First-principles data

rev-vdW-DF2 run on atomic C adsorbed on Si-terminated NiSi2(111) precovered with 15.6 Si per nm², 1.15 nm² cell (remark: the surface itself rearranges; an adsorbed state may be short-lived) finished: nearest surface Si distance from adsorbate C = 1.79 Å
r2SCAN with semicore states run on amorphous InZnO_x (In/Zn = 5/1), O atom (bonded to 3 In at 2.02 to 2.07 Å), defect-free, quenched sample 3 (remark: such values missed their lab check; a learned potential made the glass) finished: ¹⁷O quadrupole coupling constant (C_Q) = 4.69 MHz
ωB97X-D3(BJ) run on gaseous SiBr(OH)3 finished: permanent electric dipole moment (μ) = 0.59 D
r2SCAN molecular dynamics run on amorphous SiO2 with 2.1 OSiMe3 and 2.1 OH per nm², one impact of a neutral 50 eV Ar atom, incident along the normal, on a line that passes 1.65 Å from H 1.5 Å above the top and 0.92 Å from O 1.2 Å below the top, slab at 0 K, at the moment of the greatest force on the projectile (remark: the total energy wasn't well conserved; one trajectory, not a mean; a learned potential made the glass) finished: kinetic energy E_kin of the bombarding particle = 32.89 eV
HSE06 run on monoclinic HfO2 [P21/c], Al on Hf's site next to Al on Hf's site, net spin 2 μB at charge +2 and 1 μB at charge +1 (remark: the same atoms are lower as another defect; such values missed their lab check) finished: effective vibrational energy ħΩ of the charge +2 state along the +2/+1 configuration coordinate = 30 meV, E_rel (q = +1, from the q = +2 geometry) = 1.45 eV, electron–phonon coupling strength (Huang–Rhys factor) in charge state +1, from the geometry of charge state +2 = 41, effective vibrational energy ħΩ of the charge +1 state along the +2/+1 configuration coordinate = 31 meV, emission FWHM at 0 K for electron capture in charge state +2 = 0.54 eV
DD-r2SCAN run on wurtzite AlN [P63mc], Ga on Al's site next to a vacancy of N, net spin 1 μB at charge +2 and 0 μB at charge +1 finished: ΔQ (+2/+1) = 3.15 amu^½ Å, largest single-atom relaxation between charge states +2 and +1 = 0.41 Å
r2SCAN+rVV10 run on ferroelectric orthorhombic (Pca2_1) Hf0.5Zr0.5O2(111) sandwiched between short-circuited Pt(111) electrodes, 6 cation planes thick, ordered alloy, fcc Pt strained to fit the film, abrupt single-domain model, polarization counted from cubic fluorite, with 1/2 O added for each outermost cation at its top interface, polarized toward the top interface, at the interface that the polarization points toward (remark: not checked against measurements; an electrode reconstructed; the film became distorted at an interface; the film reconstructed here) finished: d(outermost film cations–first electrode plane) = 3.09 Å, out-of-plane buckling of the electrode's atomic layer adjacent to the film = 0.19 Å, areal charge density σ of the nearer electrode half from Bader analysis = 1.78 e/nm², mean O Bader charge (outermost O sites of the film) = -1.18 e, maximum O–cation rumpling at the film's termination (positive for O outward) = 1.23 Å
BEEF-vdW on rev-vdW-DF2 geometries run on bare (100)-oriented TiN surface, ordered monolayer of the phosphonic acid C7H9O3P (R-PO(OH)2 → RPO3H* + ½ H2, R = benzyl), 4.48 molecules per nm², 2 per cell (remark: not checked against measurements) finished: average reaction energy per adsorbate (uncoated surface and gas as reference, negative = favourable) = -2.74 eV, substrate work function before coating = 3.14 eV
PBE0-D3(BJ)//ωB97X-D3(BJ) run on gas-phase dissociative electron attachment e⁻ + S(NMe2)2 → S(NMe2)⁻ + NMe2 (remark: not checked against measurements) finished: thermodynamic threshold (T = 0 K) = 0.93 eV
r2SCAN on HSE06 geometries run on quartz-type germania, defect pair of Ge-site Al and O-site F, charge -1, spin 1/2, about C1 symmetry, nucleus: F with 1 Al at 1.73 Å, part of the defect, 2.29 Å from the atom with the most spin (remark: this charge is never the stable one) finished: ∫(ρ↑ − ρ↓) dV over the atom's Voronoi cell = 0.117 electrons
HSE06 run on monoclinic gallium(III) oxide, Ga-site As, on the Ga site with 4 O neighbours at a mean 1.84 Å, net spin 0 μB at charge +2 and 1 μB at charge +1 (remark: one charge is never the lowest (negative U); from an extrapolated curve; such values missed their lab check) finished: E_rel (q = +1, from the q = +2 geometry) = 1.70 eV, electron–phonon coupling strength (Huang–Rhys factor) in charge state +1, from the geometry of charge state +2 = 37
harmonic transition-state theory on rev-vdW-DF2 run on elementary step Si2H6_ad → 2 SiH3_ad on Mo(110) with a Br precoverage of 3.6 × 10¹⁴ atoms/cm², 1.12 nm² cell (remark: this method missed its lab check on clean surfaces' barriers; an adsorbed state may be short-lived; the barrier may be far too high, as the path may not begin at the reactant's lowest pose; only an estimate, as no saddle converged) finished: 300 °C reverse rate constant per site at unit coverages, log10(k/s⁻¹) = 4.8
HSE06 run on zircon (ZrSiO4), O-site N, charge +3, spin 1, about C1 symmetry (remark: this charge is never the stable one; a lower, rearranged state exists) finished: net unpaired spin on all nitrogen atoms combined = 1.50 electrons, net unpaired spin on all oxygen atoms combined = 0.46 electrons, net unpaired spin on all silicon atoms combined = 0.02 electrons, net unpaired spin on all zirconium atoms combined = 0.02 electrons
LAK ΔSCF on r2SCAN geometries run on a-In–Ga–Zn–O with cation ratio In:Ga:Zn = 1:3:6, O atom (neighbours Ga at 1.90 Å (which has 5 O), Zn at 1.91 Å (3 O), Zn at 2.08 Å (5 O), In at 2.63 Å (7 O); 2.97 Å from the defect) at interstitial H (charge -1; as H on metal; nearest metals Zn at 1.6 Å, Zn at 1.8 Å, Ga at 2.5 Å, Zn at 3.1 Å and In at 3.2 Å) (remark: not checked against measurements; a learned potential made the glass; usually not the lowest form at this charge; without the cell's charged background, about 0.2 eV higher per unit of positive charge) finished: O 1s BE shift vs. mean O BE of the defect-free film = -0.78 eV
r2SCAN+rVV10 run on short-circuited Pt(001)/BaTiO3(001)/Pt(001) capacitor with a tetragonal P4mm film, 17 cation planes thick, ending in TiO2, fcc Pt strained to fit the film, abrupt single-domain model, with Al in place of all the outermost cations at its top interface, polarized toward the top interface, reached by spontaneous reversal from the opposite polarity, at the interface that the polarization points toward (remark: not checked against measurements) finished: area-normalised count of contacts from film oxygen to electrode platinum = 12.7 per nm², minimum distance between O in the film and Pt in the electrode = 2.11 Å, avg. contact length, film O to electrode Pt = 2.11 Å, area-normalised count of contacts from film aluminum to electrode platinum = 25.4 per nm², minimum distance between Al in the film and Pt in the electrode = 2.94 Å, avg. contact length, film Al to electrode Pt = 2.94 Å
rev-vdW-DF2 run on AlCp adsorbed on Al-terminated NiAl(100) (remark: an adsorbate's ring lies on the surface, and has nearly left its metal) finished: change in zero-point energy upon adsorption = -0.06 eV, work-function difference between the surface with and without the adsorbate, one adsorbate per 1.0 nm² = -0.01 eV, largest harmonic frequency of the adsorbed species = 2950 cm-1
r2SCAN run on RuO2 [P42/mnm], B migration by the interstitial mechanism, at the highest saddle for diffusion along [001], B next to 4 O (remark: run without spin, though r2SCAN would give the crystal moments; rough, from a coarse k-mesh) finished: relaxation volume = 8.8 Å3
HSE06 run on HfZrO4 [Pc], La on Zr's site next to N on O's site, polar orthorhombic phase, Hf and Zr in alternate (001) planes, charge +1, spin 1/2, on the O site with 2 Hf and 2 Zr at a mean 2.19 Å, about C1 symmetry, nucleus: O with 2 Hf at 2.15 to 2.36 Å and 2 Zr at 2.20 to 2.36 Å, 2.54 Å from the atom with the most spin finished: isotropic hyperfine interaction with the oxygen-17 nucleus = -16.8 MHz, ¹⁷O dipolar hyperfine coupling T (A∥ = a_iso + 2T) = -7.18 MHz, ¹⁷O nuclear quadrupole coupling e²Qq/h = -0.58 MHz, asymmetry parameter η = 0.32, ∫(ρ↑ − ρ↓) dV over the atom's Voronoi cell = 0.041 electrons, spin-up minus spin-down s occupation in the atom's PAW sphere = 0.002 electrons
rev-vdW-DF2 run on CNH2 adsorbed on Al/Cu-terminated θ-CuAl2(101) finished: net charge of the adsorbed species by Bader analysis = -2.08 e, work-function difference between the surface with and without the adsorbate, one adsorbate per 1.41 nm² = -0.39 eV, largest harmonic frequency of the adsorbed species = 3334 cm-1
harmonic transition-state theory on rev-vdW-DF2 run on SiBr3CH3* dissociation to SiBr3* and CH3* on the Si termination of ZrSi2(021) (c < a < b setting) (remark: this method missed its lab check on barriers; only an estimate, as no saddle converged; further bonds break past the saddle) finished: decadic logarithm of the forward rate coefficient in s⁻¹ at 200 °C = 2.2, decadic logarithm of the forward rate coefficient in s⁻¹ at 300 °C = 4.0, decadic logarithm of the forward rate coefficient in s⁻¹ at 400 °C = 5.2, 300 °C reverse rate constant per site at unit coverages, log10(k/s⁻¹) = -6.4, base-10 logarithm of the reactive sticking coefficient at 300 °C = -8.8
HSE06 on r2SCAN geometries run on silicon [Fd-3m], Ge_Si at the 60° perfect dislocation, Burgers vector 1/2⟨110⟩, line along ⟨110⟩, glide plane (111), core structure: glide set, with a 5/7 ring and its core atoms paired along the line, one defect per 15.4 Å of line (remark: not checked against measurements) finished: stable q (core site, E_F − E_V = E_g/2) = 0.00 e, most stable charge state in the bulk with the Fermi level at mid-gap = 0.00 e
RPBE//rev-vdW-DF2 run on COOH adsorbed on the Ru(10-15) surface with 1.8 preadsorbed EtCp ligands per nm², 1.69 nm² cell (remark: the same calculation in rev-vdW-DF2 missed its lab check on clean surfaces) finished: E_f [H2O(g)/CH4(g)/H2(g) reference] = 1.56 eV
HSE06 run on polar orthorhombic (Pca21) Hf0.5Zr0.5O2 with Sr on 6.25% of the cation sites and W on 6.25% of the cation sites, stress-free, one quasi-random Hf14Zr14Sr2W2O64 cell, single domain, axis 1 the long one and 3 along the polarization as counted from fluorite (remark: not checked against measurements) finished: C44 = 82 GPa, C55 = 64 GPa, C66 = 105 GPa
r2SCAN+rVV10 run on 6-atom Sn cluster on a free-standing MoS2 monolayer with 1/16 of the top-layer S atoms removed, lowest heaped or upright form finished: shortest Sn-Sn distance in the cluster = 2.87 Å, min. distance to a surface sulfur atom = 2.66 Å, total Bader charge of the cluster = 1.06 e, net spin magnetization of the cluster by Hirshfeld partitioning = 0.0 Bohr magnetons, E_adh (vs. isolated cluster at its as-adsorbed geometry, positive if bound) = 4.29 eV